a free-standing (001) film of 6 cation layers cut from polar orthorhombic (Pca21) ZrO2, polar axis c, 1×2 cell, with 2 × (OH⁻ added on the positive face and H⁺ added on the negative face), doped with 2 Ga for Zr and 1 O vacancy per 53 Å² cell, dopants in the middle layers
functional: r2SCAN+rVV10
remark: not checked against measurements; the doped film is only metastable
avg. effective CN of Ga: 4.1
average Ga–ligand distance in the first coordination shell: 1.914 Å
average net Bader charge per Ga atom: 1.94 e
d_min(Ga–Ga): 5.24 Å
smallest separation between gallium and a vacant oxygen site: 2.17 Å
mean change in the vectors of bonds distant from the dopant sites: 0.15 Å